PBE0-D3(BJ) on r²SCAN+rVV10 geometries run on Si-rich a-SiN:H with 13 at.% H (Si52N56H16 model), reaction Si-H + HCl → Si-Cl + H2 of one molecule with one Si-H bond, at one 1.5 Å bond picked for a low transition state and for a low product, with the attacked Si bonded to 1 H, 2 N and 1 Si, and the leaving H to 1 Si (remark: the same calculation in r2SCAN+rVV10 missed its lab check on reaction energies; the glass is a bond-switching model) finished: reaction energy ΔE (from the isolated molecule and bare glass, byproduct released as gas, negative if favorable) = -1.24 eV
r²SCAN+rVV10//rev-vdW-DF2 run on the reaction Si3H8* → SiH3SiHSiH3* + H* on Co/Si-terminated CoSi(100) precovered with 1.9 (EtCp) per nm², 1.56 nm² cell (remark: not checked against measurements; it may split as it lands; the slab's lower magnetic state isn't used) finished: reaction energy with each species adsorbed separately = -0.44 eV